| formula | system | functional | remark | ΔZPE‡ (transition state minus adsorbed state) [eV] | zero-point energy correction to the transition-state energy relative to the separated reactants [eV] | ZPE(adsorbed state before reaction) − ZPE(separated reactants) [eV] | ZPE correction to the reaction energy, separated reactants → separated products [eV] |
|---|---|---|---|---|---|---|---|
| α-cristobalite SiO2(101) with 4.9 single silanols per nm² | reaction O-Co(iPr-amd)* + H2O → O-Co(OH)* + HiPr-amd (co-reactant's ligand exchange; following O-H* + Co(iPr-amd)2 → O-Co(iPr-amd)* + HiPr-amd; the grafted Co is bonded to one O and one OH of the surface; iPr-amd = N,N'-diisopropylacetamidinato), 1.63 nm² cell | r²SCAN+rVV10 | the reference surface isn't in its lowest form; the reference surface relaxed to a lower form | -0.11 | 0.02 | 0.12 | 0.09 |